With PBE+D3(BJ), we obtain for a neutral Mo-on-V antisite in MoVS2Te2 (space group P3m1) (24-atom cell) an average nearest-neighbor outward relaxation at the defect site of 0.047 Å and a largest displacement magnitude among host-lattice atoms of 0.048 Å.
With DFT (PBEsol), we obtain for a V_Si^{0} center (site 4 of 4) in Ge3Si5Ti8 (space group P2/m, No. 10) (supercell of 32 atoms) an average nearest-neighbor outward relaxation at the defect site of -0.028 Å and a largest displacement magnitude among host-lattice atoms of 0.137 Å.
Calculations on a V_Si^{0} center (site 3 of 4) in C2SiTi (space group P3m1, No. 156) (supercell of 48 atoms) with DFT (PBEsol) yield an average nearest-neighbor outward relaxation at the defect site of 0.425 Å and a largest displacement magnitude among host-lattice atoms of 0.536 Å.
Calculations on a Pt_S^{0} center in KPt2S3 (space group R-3m, No. 166) (supercell of 24 atoms) with r2SCAN meta-GGA yield an average nearest-neighbor outward relaxation at the defect site of 0.028 Å and a largest displacement magnitude among host-lattice atoms of 0.207 Å.
With DFT (PBEsol), we obtain for a neutral Sn-on-Ge antisite (next to 3 S and 3 Se) in SnGe2SSe2 (space group P3m1) (24-atom cell) an average nearest-neighbor outward relaxation at the defect site of 0.078 Å and a largest displacement magnitude among host-lattice atoms of 0.107 Å.
Calculations on a V_In^{0} center in InLiO6Ti2 (space group R3, No. 146) (supercell of 40 atoms) with DFT (PBEsol) yield an average nearest-neighbor outward relaxation at the defect site of 0.148 Å and a largest displacement magnitude among host-lattice atoms of 0.406 Å.
Calculations on a neutral O vacancy (next to 2 Ir and 1 Ru) in RuIrO4 (space group Cmmm) (under -1.5% of biaxial strain in the (100) plane ({110} on the underlying tetragonal axes), 24-atom cell) with DFT (PBEsol) yield an average nearest-neighbor outward relaxation at the defect site of -0.120 Å and a largest displacement magnitude among host-lattice atoms of 0.160 Å.
With DFT (PBEsol), we obtain for a V_Nb^{0} center (site 2 of 2) in C3Nb4Ta2 (space group C2/m, No. 12) (supercell of 27 atoms) an average nearest-neighbor outward relaxation at the defect site of 0.063 Å and a largest displacement magnitude among host-lattice atoms of 0.067 Å.
With DFT (PBEsol), we obtain for a V_K^{0} center in KO3Pd2 (space group R-3m, No. 166) (supercell of 24 atoms) an average nearest-neighbor outward relaxation at the defect site of 0.049 Å and a largest displacement magnitude among host-lattice atoms of 0.063 Å.
Calculations on a neutral O vacancy (site 5 of 5) in Mg2Zn3O5 (space group R3m) (30-atom cell) with DFT (PBE) yield an average nearest-neighbor outward relaxation at the defect site of -0.060 Å and a largest displacement magnitude among host-lattice atoms of 0.282 Å.
Calculations on a V_Ga^{0} center in Ga2Nb3 (space group P4/mbm, No. 127) (supercell of 30 atoms) with r2SCAN meta-GGA yield an average nearest-neighbor outward relaxation at the defect site of -0.047 Å and a largest displacement magnitude among host-lattice atoms of 0.119 Å.
With r2SCAN meta-GGA, we obtain for a V_Ge^{0} center in Ge3N8Si3 (space group P-6, No. 174) (supercell of 28 atoms) an average nearest-neighbor outward relaxation at the defect site of 0.060 Å and a largest displacement magnitude among host-lattice atoms of 0.224 Å.